{"compound": "AlGa₃IrSr", "space_group": "#51", "system": "193Ir Mössbauer effect", "method": "r2SCAN", "Ir isomer shift relative to Ir metal [mm/s]": 0.47}
{"compound": "IrEuP", "space_group": "#198", "system": "193Ir Mössbauer effect", "method": "r2SCAN", "Ir isomer shift relative to Ir metal [mm/s]": 1.04}
{"compound": "VFeIrZn", "space_group": "F-43m", "system": "193Ir Mössbauer spectrum", "method": "r2SCAN", "Ir isomer shift relative to Ir metal [mm/s]": 1.02}
{"compound": "Ca2Ir2Ge2B", "space_group": "C2/m", "system": "193Ir Mössbauer spectrum", "method": "r2SCAN", "Ir isomer shift relative to Ir metal [mm/s]": 0.72}
{"compound": "Ga₄Cu₃IrCa₂", "space_group": "#115", "system": "193Ir Mössbauer effect", "method": "r2SCAN", "Ir isomer shift relative to Ir metal [mm/s]": 0.19}
{"compound": "IrPCl₂", "space_group": "#156", "system": "193Ir Mössbauer effect", "method": "r2SCAN+rVV10", "Ir isomer shift relative to Ir metal [mm/s]": 0.09}
{"compound": "Ga₂Ir₂Ba", "space_group": "#139", "system": "193Ir Mössbauer effect", "method": "r2SCAN", "Ir isomer shift relative to Ir metal [mm/s]": -0.28}
{"compound": "La3Ir2Ge3", "space_group": "Cmcm", "system": "193Ir Mössbauer spectrum", "method": "r2SCAN", "Ir isomer shift relative to Ir metal [mm/s]": 0.59}